We ran HISS on Y5Rh2Au (space group Fmmm) and found that its density of states within about 0.4 eV of the Fermi level is 0.636 states/eV per atom. When In3Al3Se2Te4 (space group Cm) is calculated with DFT-LDA (remark: doubtful: it includes the strain energy of another functional's geometry), the formation energy is -0.36 eV per atom. We ran r2SCAN+D3(BJ)-ATM on C substituting for P (4-fold site) in RbKAuP (space group Amm2) (1 in 8) and found that its net spin moment of the cell is 1 μB and its largest spin moment on one atom is 0.361 μB. When a neutral Ba monovacancy (V_Ba) (18-fold site) in Ba3Hg10In (space group C2/m) (relative to the pure elements, supercell of 28 atoms) is calculated with r2SCAN+SOC (remark: doubtful: it includes the strain energy of another functional's geometry), the formation energy is 2.74 eV. When Sc4IrPt2Zn (space group R-3m) is calculated with r2SCAN+SOC, the density of states within about 0.4 eV of the Fermi level is 0.497 states/eV per atom. We ran HSE06 hybrid DFT on IrB (space group Cmcm) and found that its density of states within about 0.2 eV of the Fermi level is 0.078 states/eV per atom. We ran WC on a substitutional Al impurity at the Zn site (Al_Zn) in Sc2TiZnN (space group P2/m) (1/6 substitution) and found that its density of states within about 0.4 eV of the Fermi level is 0.584 states/eV per atom. We ran HSE06 hybrid DFT on a neutral Al vacancy (9-fold site) in Y3Ru2Al9 (space group Immm) (42-atom cell) and found that its density of states within about 0.4 eV of the Fermi level is 0.346 states/eV per atom. When a neutral N interstitial (N_i) in Ag5Cu4 (space group P-3m1) (36-atom host supercell) is calculated with r2SCAN+D3(BJ), the density of states within about 0.4 eV of the Fermi level is 0.265 states/eV per atom. We ran MACE-MPA-0 (machine-learned potential) on the (0 1 0) SnPtO4 surface (space group Cmmm) (film thickness 6.6 Å) and found that its surface energy is 0.68 J/m². We ran MS-B86bl on a neutral Mg monovacancy (V_Mg) in Mg2Pt5Sb (space group Pbam) (32-atom host supercell) and found that its density of states within about 0.4 eV of the Fermi level is 0.319 states/eV per atom. We ran optPBE-vdW on an isolated sheet of LuHCl (space group R-3m) (layer count 1) and found that its density of states within about 0.2 eV of the Fermi level is 0.141 states/eV per atom. When Nb2SnTe6 (space group C2/m) is calculated with r2SCAN+rVV10, the density of states within about 0.4 eV of the Fermi level is 0.515 states/eV per atom, the shear modulus (Hill average) is 18.02 GPa, the Young's modulus (Hill average) is 45.59 GPa and the Poisson's ratio (Hill average) is 0.265. When a substitutional Zn impurity at the Al site (Zn_Al) (site 1 of 2) in α′-AlH3 (1/18 substitution) is calculated with DFT (PBEsol) (remark: doubtful: the moment doesn't fit the electron count, so bands are partly filled on this k-mesh), the net spin moment of the cell is 0.778 μB and the largest spin moment on one atom is 0.077 μB. When neutral Se on the Ga site (Se_Ga) in YGaSe2 (space group R-3m) (28-atom host supercell) is calculated with DFT-LDA, the net spin moment of the cell is 2.937 μB and the largest spin moment on one atom is 1.083 μB. When the (001) surface of WCr (space group P4/nmm) (18.0 Å film) is calculated with r2SCAN meta-GGA, the density of states within about 0.2 eV of the Fermi level is 0.833 states/eV per atom.